DFT results

Crystal, Space group, Case, Method, Remark, Result
CsHg4As3, No. 123, -, PET-OMat-S (machine-learned potential), -, bulk modulus K 22 GPa
auricupride (AuCu3), -, -0.8% (001) biaxial strain, r2SCAN meta-GGA, doubtful, mean magnitude of the group velocity on the Fermi surface 8.747 10⁵ m/s
HfZr3N4, No. 187, -, PET-OMAD-S (machine-learned potential), -, V/N 11.6 Å³ per atom
W3MoS8, No. 187, -, r²SCAN+rVV10, -, min. optical phonon freq. at Γ (imag. as negative) 17.50 cm^-1